r2SCAN ΔSCF run on β-silicon nitride, hafnium-for-silicon substitution neighboring an oxygen-for-nitrogen substitution, charge -3, on the N site with 3 Si at 1.73 to 1.74 Å, atom: Hf with 1 O at 1.99 Å and 3 N at 2.08 to 2.22 Å, part of the defect (remark: such values missed their lab check, which had only other elements; the frozen core may make Hf's shifts 10 to 20% too large) finished: Hf 4f core-level binding energy shift relative to substitutional Hf on the Si site in charge state 0 = -2.15 eV, initial-state contribution to the Hf 4f core-level shift relative to substitutional Hf on the Si site in charge state 0 = -1.99 eV, final-state contribution to the Hf 4f core-level shift relative to Hf on the Si site in charge state 0 = -0.16 eV
r2SCAN ΔSCF on r2SCAN+rVV10 geometries run on hydroxylated hexagonal La2O3(0001), with 10.0 OH per nm², surface O atom (bonded to H and 2 La, and to Hf of the adsorbate; 0.1 Å above the adsorbate-free surface's top heavy atom) beside intact adsorbed HfCl4, coverage 0.83 per nm² (remark: its lab check passed, but had no case like this; one of several forms of this termination; the surface is metastable, as it has a lower form; the substrate's O line converged slowly; a bond of the surface opens; a little less sure, as it converged slowly) finished: oxygen 1s core-electron binding energy shift (ΔCEBE) from the same level in the substrate = 3.01 eV, core-hole screening contribution to the O 1s BE shift relative to the substrate signal = 1.25 eV